Crystal & Space group & System & Method & Remark & Result \\
\hline
V_O in amorphous In-Zn-O (In:Zn = 1:2 at. ratio) & - & realization no. 1 of the 156-atom cell, electron chemical potential at the CBM, atomic reference ½O$_{2}$ & HSE06 (relaxed in HSE06) & a learned potential made the glass; not checked against measurements & formation energy at the most stable site (charge +2) 1.70 eV; formation energy at the most stable site (charge 0) 2.63 eV \\
amorphous InGaZnO$_{4}$ with a low mass density of 5.53 g cm⁻³ & - & O atom (bonded to 1 In, 1 Ga and 1 Zn; 2.68 Å from the defect) at an O vacancy (charge +2; the missing O was bonded to 1 In, 2 Ga and 1 Zn; nearest metals Ga at 2.1 Å, Ga at 2.2 Å, In at 2.5 Å, Zn at 2.8 Å and Ga at 3.7 Å) & r2SCAN meta-GGA & such values missed their lab check; a learned potential made the glass & quadrupole coupling C_Q of ¹⁷O 4.35 MHz; field-gradient asymmetry η 0.54 \\
bare (111)-oriented rhodium surface & - & surface Rh atom (bonded to 9 Rh, and to Cl of the adsorbate; level with the adsorbate-free surface's top heavy atom; one of 3 alike) beside reacted SiCl2 (split into ClSi (on Rh) and Cl (on Rh)), at a coverage of 1.01/nm² & PBEsol ΔSCF on r2SCAN+rVV10 geometries & its lab check passed, but had no case like this; other products may be lower & core-level Rh 3d5/2 binding energy (from the Fermi level, calibrated to one measured line) 306.91 eV; core-level Rh 3d5/2 binding-energy shift (relative to the substrate's own line) -0.31 eV \\
Cl-covered Si(001)-2×1 & - & reaction PH3(g) + Cl* → PH2* + HCl(g) (exchange with a surface group; the two bonds swap partners) at a surface Si atom, 2.36 nm² cell & rev-vdW-DF2//r2SCAN+rVV10 & not checked against measurements & activation barrier (from the adsorbed state) 0.92 eV; transition-state energy (relative to the separated reactants) 0.80 eV; reverse barrier (from an intermediate) 0.10 eV \\
a free-standing (110) film of 6 cation layers cut from tetragonal (P42/nmc) HfO2 & - & indexed on a 3.6 × 3.6 × 5.2 Å cell, with 2 H2O taken up on each face per 26 Å² cell & PBEsol on r2SCAN+rVV10 geometries & not checked against measurements; it may have no barrier to the lower form; only metastable & energy relative to the bulk monoclinic (P21/c) phase and free H2O at 0 K 45.9 meV per cation \\
methylated a-SiO$_{2}$ representing SiOCH, with surface densities of 2.8 nm⁻² for Si-CH$_{3}$ and 1.4 nm⁻² for OH & - & reaction O-H* + SiH(NMe2)3 → O-SiH(NMe2)2* + HNMe2 (SiH(NMe2)3 = tris(dimethylamino)silane), 1.45 nm² supercell & optB88-vdW//r2SCAN+rVV10 & r2SCAN+rVV10 missed its lab check on barriers; a higher saddle may lie on the way; one patch of a glass that a learned potential made; the slab may have a lower form & activation barrier (from the adsorbed state) 0.46 eV; transition-state energy (relative to the separated reactants) -0.60 eV \\
gold & Fm-3m, No. 225 & selenium on the gold sublattice at the γ$_{us}$ configuration for (111) slip by 1/6[11-2] & RPBE on r2SCAN geometries & not checked against measurements & segregation energy (on the site nearest the fault plane, negative if bound) -0.094 eV \\
step in which adsorbed CHC and adsorbed O react to give adsorbed C2 and adsorbed OH on Ru(10-15) & - & - & harmonic transition-state theory on RPBE//rev-vdW-DF2 & a lower path, on which other bonds change too, may exist & log10 of the forward rate constant in s⁻¹ (200 °C, per site at unit coverages) -10.6; log10 of the forward rate constant in s⁻¹ (300 °C, per site at unit coverages) -6.5; log10 of the forward rate constant in s⁻¹ (400 °C, per site at unit coverages) -3.6; log10 of the backward rate constant in s⁻¹ (300 °C, per site at unit coverages) -3.5 \\
surface reaction SiH$_{2}$Cl$_{2}$* → SiHCl$_{2}$* + H* on the Si-terminated IrSi(011) surface (axes b < a < c) & - & - & r2SCAN+rVV10//rev-vdW-DF2 & the same calculation in rev-vdW-DF2 missed its lab check & activation barrier from the adsorbed reactant 0.01 eV; energy of the transition state relative to the gas-phase reactant -0.51 eV \\
TiN (100), bare & - & reaction [C4H9S]* + MoF6 → F* + [C4H9S]MoF5* at a full inhibitor layer of butanethiol (bound by BuSH → C4H9S* + ½ H2; 5.6 per nm²), A = 1.78 nm², P = 10 Pa & transition-state theory on optB88-vdW//r2SCAN+rVV10 & not checked against measurements; from a constrained structure, not a true saddle; the reference layer relaxed to a lower form; the top may be a constrained point on the way into the layer; with estimated vibrations & log10 of the reaction probability per collision (400 °C) -11.6 \\
gaseous dmap & - & name: 1-dimethylamino-2-propoxyl radical & ωB97X-D3(BJ) & - & least positive Hirshfeld charge on one CH3 group 0.02 e; most positive Hirshfeld charge on one CH3 group 0.07 e; Hirshfeld charge on the CH group 0.05 e; Hirshfeld charge on the O atom -0.19 e; Hirshfeld charge on the CH2 group 0.11 e; Hirshfeld charge on the N atom -0.14 e \\
H-covered Ge(110) & - & reaction BCl3(g) + H* → BCl2* + HCl(g) (exchange with a surface group; the two bonds swap partners) at a surface Ge atom, 1.36 nm² surface cell & rev-vdW-DF2//r2SCAN+rVV10 & not checked against measurements & activation barrier (from the adsorbed state) 1.60 eV; transition-state energy (relative to the separated reactants) 1.33 eV; reverse barrier (from the adsorbed products) 0.77 eV; overall barrier (largest rise from any state to a later one, desorption included) 1.60 eV \\
the gas-phase ion-pair formation e⁻ + SnCl3(NH2) → SnCl3⁻ + NH2⁺ + e⁻ & - & - & r2SCAN-D4//ωB97X-D3(BJ) & not checked against measurements & thermochemical threshold energy at 0 K 9.88 eV \\
a free-standing (001) film of 6 cation layers cut from polar orthorhombic (Pca21) HfO2 & - & polar axis c, 1×2 cell, with 2 × (OH⁻ added on the positive face and H⁺ added on the negative face), doped with 2 Sc for Hf and 1 O vacancy per 52 Å² cell, dopants in the outermost cation layer at the polarization's positive face & one-shot HSE06 on r2SCAN+rVV10 orbitals and geometries & not checked against measurements; sensitive to the arrangement of H; the k-mesh can miss a band edge & ionisation energy (polarization's positive face) 7.40 eV; ionisation energy (polarization's negative face) 6.39 eV; electron affinity (polarization's positive face) 2.34 eV; electron affinity (polarization's negative face) 1.32 eV; computed band gap (counting any surface states) 5.07 eV \\
the reaction C6H6* → CHCHCHCHCHCH* on Mo(110) & - & - & r2SCAN+rVV10//rev-vdW-DF2 & not checked against measurements & reaction energy (each species adsorbed separately) -0.33 eV \\
thermal ALD of CuAl2 on Al-terminated θ-CuAl2(001) from [Cu(Me-amd)]2, then Al(CH3)3 & - & doses: 10 Pa for 2 s then 100 Pa for 10 s, with 5 s purges, Me-amd: N,N'-dimethylacetamidinate & a mean-field microkinetic model on RPBE//rev-vdW-DF2 (worse than guessing on published processes) & this model missed its lab check; growth from the precursor alone may be false; the precursor already loosens a ligand as it lands; the model has no sink for the precursor's carbon, so any that stays limits growth; saturation is unsure, as dense layers rebuild the surface; no growth of CuAl2, with solid AlN favoured; that may be false, as this functional puts deposition too far uphill; not yet steady & net Al growth per cycle (100 °C) 0.00 atoms/nm²; net Cu growth per cycle (100 °C) 0.00 atoms/nm² \\
bare, unpassivated NiSi(010) (space group No. 62, Pnma setting, b shortest) & - & surface Si atom (bonded to 4 Ni and Si, and to Al of the adsorbate; 0.2 Å above the adsorbate-free surface's top heavy atom) beside reacted AlMe2(OiPr) (split into C4H10AlO (on Ni and Si) and CH3 (on Si)), at a coverage of 0.44/nm² & RPBE ΔSCF on r2SCAN+rVV10 geometries & its lab check passed, but had no case like this; the thin slab distorts; the surface is metastable, as it has a lower form; other products may be lower & core-level Si 2p3/2 binding energy (from the Fermi level, calibrated to one measured line) 98.84 eV; core-level Si 2p3/2 binding-energy shift (relative to the substrate's own line) -0.84 eV \\
fluorinated α-Al2O3(0001), with 5.1 terminal F and 5.1 bridging F per nm² & - & recoil ejection of AlF from the surface, kick along the outward normal to the group AlF as a whole, which has 2 Al-O and 1 Al-F bonds to the surface and whose Al lies 1.61 Å below the highest atom, 1.37 nm² cell at 0 K, one trajectory after a recoil of 14.15 eV & r2SCAN molecular dynamics & - & rise of the AlF (at 7.04 fs) 0.530 Å; rise of the AlF (at 14.48 fs) 1.02 Å; rise of the AlF (at 23.37 fs) 1.50 Å; rise of the AlF (at 37.62 fs) 2.07 Å; rise of the AlF (at 50.63 fs) 2.51 Å; rise of the AlF (at 66.79 fs) 3.01 Å \\
V2N & P-31m & H migration by the interstitial mechanism, no tunneling, in the fastest direction, within the (001) plane, under 1 bar of H2, as if the solution stayed dilute and no compound formed & r2SCAN + harmonic transition-state theory & not checked against measurements; reaching this path from the most stable site may cost more & log10 of the permeability in atoms/(m s) (100 °C) 9.9; log10 of the permeability in atoms/(m s) (400 °C) 13.8; log10 of the permeability in atoms/(m s) (800 °C) 15.7 \\
bare (111)-oriented aluminum surface & - & surface Al atom (bonded to 6 Al, and to N of the adsorbate; 0.5 Å above the adsorbate-free surface's top heavy atom) beside the adsorbed product of the step Hf(NMe2)4 → Hf(NMe2)3* + NMe2*, at a coverage of 0.91/nm² & r2SCAN on r2SCAN+rVV10 geometries & the product may have lower forms & Bader charge of Al (ground state) 0.74 e; Bader charge of Al (with the core hole, counting its charge) -0.41 e \\
Al3Sc & Pm-3m & free-standing 0.43 nm thick (110) film, 3 atomic layers, both faces Al-terminated, 300 K, current along [001] & PBEsol on rescaled r2SCAN geometries & not checked against measurements; functionals differ widely on its moments & ballistic conductance per width 4.68 G₀/nm; ballistic conductance per cross-sectional area 0.839 ×10¹⁵ S/m²; ratio to the bulk's ballistic conductance per area 1.44; ratio to the bulk's conductivity (at the same constant relaxation time) 1.05 \\
the aqueous equilibrium [MoF6(OH)]⁻ + HF ⇌ [MoF7]⁻ + H2O & - & - & PBE0-D3(BJ)/SMD//B3LYP-D4 with no outer waters & not checked against measurements, and ωB97M-V/SMD's mean absolute error on binding constants is 8.1 log units & log10 of the equilibrium constant at 25 °C 0.6 \\
magnesia & Fm-3m, No. 225 & Co$_{\mathrm{Mg}}$ center & r2SCAN meta-GGA & - & Bader charge of the Co atom (defect charge +2) 1.64 e; Bader charge of the Co atom (defect charge +1) 1.43 e; Bader charge of the Co atom (defect charge 0) 1.28 e; Bader charge of the Co atom (defect charge -1) 0.68 e \\
Ru in the Σ = 5 (210) symmetric tilt boundary of fcc Ir, tilt axis [001] & - & sitting substitutionally on Ir positions, solute excess counted as 6.05 solute atoms per nm² & PBEsol+SOC + Landauer transport & the same calculation in r2SCAN missed its lab check on pure metals' clean boundaries; the solute hardly binds there; the solute's site lies off the boundary plane; may not be converged & specific resistance added to the clean boundary's 0.118 fΩ m²; specific resistance 0.614 fΩ m²; mean electron reflection probability 54.6 %; Landauer conductance per area 0.8888 ×10¹⁵ S/m² \\